DFT results

GeSe2 (germanium diselenide) in I-42d; MACE-MPA-0 (machine-learned potential); lowest zone-centre optic mode frequency (negative when imaginary) 42.14 1/cm
B6N3AsP2 in Cm, +3% biaxial strain in the (001) plane, other dimensions held; GFN1-xTB (tight binding); elastic strain energy 27.93 meV per atom; average in-plane normal stress (+ tensile, − compressive) 15.48 GPa
ordered As2S1.5Se1.5, 2D form, -1% biaxial strain in its plane; PBE+D4 (remark: doubtful); ionization potential 5.16 eV
Zn2MgO3 in Cm, +1.2% biaxial strain in the (100) plane; rigid-ion Morse (force field); volume 11.9 Å³/atom